Q: What does HSE give for a Mn substitutional on B in BN (F4̄3m, cubic) (charge +2, spin 1, about Td symmetry, nucleus: B with 4 N at 1.56 to 1.57 Å, 3.63 Å from the atom with the most spin, mean of 6 alike) (remark: in a test radical the isotropic part was over 25% off the all-electron value)?
A: The smallest-magnitude ¹¹B A-tensor principal component is -0.34 MHz, the middle ¹¹B hyperfine tensor eigenvalue (ordered by magnitude) is -0.38 MHz, the principal ¹¹B hyperfine coupling constant with the largest absolute value is 1.52 MHz and the core spin-polarisation contribution to the ¹¹B Fermi contact term is -0.01 MHz.

Task: estimate the HSE result for the complex formed by a B substitutional on Al and a Ca substitutional on Al in AlN (charge +1, spin 1, about C1 symmetry, nucleus: B with 3 N at 1.45 to 1.54 Å, part of the defect, 2.82 Å from the atom with the most spin) (remark: in a test radical the isotropic part was over 25% off the all-electron value).
Answer: smallest-magnitude ¹¹B A-tensor principal component -0.14 MHz, middle ¹¹B hyperfine tensor eigenvalue (ordered by magnitude) 0.16 MHz, principal ¹¹B hyperfine coupling constant with the largest absolute value 1.05 MHz and core spin-polarisation contribution to the ¹¹B Fermi contact term 0.41 MHz